First-principles data

Crystal  Symmetry  Theory  Remark  Heat of formation [eV atom⁻¹]
MgCuZnO3  P3m1, #156  GGA-PBEsol  -  -1.48
Y3Sc3GaN7  R3m, #160  GGA-PBEsol  doubtful: it includes the strain energy of another functional's geometry  -1.66
Sn2GeC  Pm, #6  WC  -  0.53
Cd3GeS4  R3m, #160  GGA-PBEsol  -  -0.50